Computed values

## Li2CaMgBr4Cl2 [#1], -2% uniaxial strain along [010]
DFT-PBEsol results
volume: 23.8 Å³ per atom